Calculated properties

According to rMS-RPBEl, the (10-10) surface plane of Hf6PtTe2 (P-62m, no. 189) (film 13.2 angstroms in thickness) has a density of states N(E) averaged over approximately EF ± 0.2 eV of 0.857 states/eV per atom.